First-principles data

We ran r2SCAN meta-GGA on nickel diphosphide (NiP2) [Pnma] and found that its D_calc is 4.49 g/cm3, its cohesive energy E_c is 4.18 eV per atom and its N(E_F) is 0.05 per eV per atom. As measured, NiP2 (C2/c) has a density of 4.576 g/cm³ (x-ray).
When Li2VSiO5 [P4/nmm] is calculated with DFT (PBEsol), the D_calc is 3.21 g/cm3.
When N3OU5 [P3m1] is calculated with r2SCAN meta-GGA, the D_calc is 15.41 g/cm3, the formation energy ΔE_cp relative to the most competing phases is 61 meV atom⁻¹, the cohesive energy E_c is 6.51 eV per atom and the N(E_F) is 1.02 per eV per atom.
When MnO6Sr2Te [C2/m] is calculated with r2SCAN+U, the D_calc is 5.78 g/cm3 and the formation energy ΔE_cp relative to the most competing phases is -37 meV atom⁻¹.
When Bi3Na4Sn5 [R3m] is calculated with r2SCAN meta-GGA, the D_calc is 5.52 g/cm3, the formation energy ΔE_cp relative to the most competing phases is 30 meV atom⁻¹, the cohesive energy E_c is 2.51 eV per atom and the N(E_F) is 0.13 per eV per atom.
When BiCaLi [F-43m] is calculated with DFT (PBE), the D_calc is 5.31 g/cm3 and the cohesive energy E_c is 2.68 eV per atom.
When BaMnO6Si2 [Fdd2] is calculated with r2SCAN+U, the D_calc is 3.53 g/cm3 and the formation energy ΔE_cp relative to the most competing phases is 164 meV atom⁻¹.
We ran r2SCAN meta-GGA on O4TcZn2 [C2221] and found that its D_calc is 6.35 g/cm3, its formation energy ΔE_cp relative to the most competing phases is 19 meV atom⁻¹ and its cohesive energy E_c is 4.57 eV per atom.
When O2SSb2 [I4/mmm] is calculated with r2SCAN meta-GGA, the D_calc is 6.36 g/cm3, the formation energy ΔE_cp relative to the most competing phases is 167 meV atom⁻¹ and the cohesive energy E_c is 3.62 eV per atom.
When HgFe2VO6 [P-1] is calculated with r2SCAN+U, the D_calc is 4.69 g/cm3 and the formation energy ΔE_cp relative to the most competing phases is 71 meV atom⁻¹.
When Ru7Sc12 [Im-3] (NM calculation) is calculated with r2SCAN meta-GGA, the D_calc is 5.59 g/cm3, the cohesive energy E_c is 5.15 eV per atom and the N(E_F) is 1.17 per eV per atom.
We ran r2SCAN meta-GGA on AlCsF5K [Pmmm] and found that its D_calc is 3.34 g/cm3, its formation energy ΔE_cp relative to the most competing phases is 16 meV atom⁻¹ and its cohesive energy E_c is 4.71 eV per atom.
We ran DFT (PBE) on In2LiLu [Fm-3m] and found that its D_calc is 7.37 g/cm3, its formation energy ΔE_cp relative to the most competing phases is 0 meV atom⁻¹, its cohesive energy E_c is 2.95 eV per atom and its N(E_F) is 0.27 per eV per atom.
We ran DFT (PBE) on Ag3O4 [Fm-3m] and found that its D_calc is 5.43 g/cm3, its formation energy ΔE_cp relative to the most competing phases is 148 meV atom⁻¹, its cohesive energy E_c is 2.80 eV per atom and its N(E_F) is 0.74 per eV per atom.
When C2Fe3Sc [P6/mmm] is calculated with r2SCAN meta-GGA, the D_calc is 6.69 g/cm3, the formation energy ΔE_cp relative to the most competing phases is 247 meV atom⁻¹, the cohesive energy E_c is 5.52 eV per atom and the N(E_F) is 0.43 per eV per atom.
When TiCl3 [Pnnm] is calculated with DFT (PBE), the D_calc is 2.69 g/cm3, the formation energy ΔE_cp relative to the most competing phases is 91 meV atom⁻¹, the cohesive energy E_c is 3.98 eV per atom and the N(E_F) is 0.56 per eV per atom. Measurements on TiCl3 (hexagonal) find a density of 2.64 g/cm³ (298 K). Measurements on TiCl3 (phase not stated) find a cohesive energy of 3.93 eV per atom (heats of formation).
We ran r2SCAN meta-GGA on Mn4OSe3 [R3m] and found that its D_calc is 4.30 g/cm3, its formation energy ΔE_cp relative to the most competing phases is 85 meV atom⁻¹ and its cohesive energy E_c is 4.01 eV per atom.
We ran r2SCAN+U on β′-molybdic anhydride and found that its D_calc is 4.47 g/cm3. In experiments on MoO3 (molybdite, Pnma), the density is 4.72 g/cm³ (calculated from X-ray cell).
We ran r2SCAN meta-GGA on AcF6Rb3 [P21/c] and found that its D_calc is 4.31 g/cm3, its formation energy ΔE_cp relative to the most competing phases is 71 meV atom⁻¹ and its cohesive energy E_c is 4.60 eV per atom.
When O8Sn2Ti3 [R-3m] is calculated with r2SCAN+rVV10, the D_calc is 4.33 g/cm3, the formation energy ΔE_cp relative to the most competing phases is 86 meV atom⁻¹ and the cohesive energy E_c is 6.13 eV per atom.
When AgLi3O2 [Ibam] is calculated with r2SCAN meta-GGA, the D_calc is 4.26 g/cm3, the formation energy ΔE_cp relative to the most competing phases is 86 meV atom⁻¹ and the cohesive energy E_c is 3.68 eV per atom.
When sanguite (potassium trichloridocuprate(II)) [P21/c] is calculated with r2SCAN+rVV10, the D_calc is 3.00 g/cm3, the formation energy ΔE_cp relative to the most competing phases is -19 meV atom⁻¹ and the cohesive energy E_c is 3.22 eV per atom. In the lab, it shows a density of 2.86 g/cm³ (monoclinic).
We ran r2SCAN meta-GGA on TlFe2S2 [I4/mmm] and found that its D_calc is 6.41 g/cm3, its formation energy ΔE_cp relative to the most competing phases is 60 meV atom⁻¹, its cohesive energy E_c is 3.89 eV per atom and its N(E_F) is 0.47 per eV per atom.
When CsFeSe3Zn [Ama2] is calculated with r2SCAN+rVV10, the D_calc is 4.79 g/cm3 and the cohesive energy E_c is 3.44 eV per atom.